Computed values

r2SCAN+rVV10 run on trisilylamine adsorbed on bare Ta(110), coverage 0.81 per nm², reacted: split into Si3NH3 (on Ta) and 6 × H (on Ta), 6 Si-H bonds opened finished: shortest adsorbate–surface Si–Ta distance = 2.52 Å, shortest adsorbate–surface N–Ta distance = 2.23 Å, shortest adsorbate–surface H–Ta distance = 1.96 Å
rev-vdW-DF2 run on SiH3(NiPr2) on bare θ-phase TaN(0001) terminating in Ta, coverage 1.12 × 10¹⁴ cm⁻², molecular state (remark: the surface is metastable, as it has a lower form; at best metastable, as a reacted form is lower in r2SCAN+rVV10) finished: shortest adsorbate–surface Si–Ta distance = 2.59 Å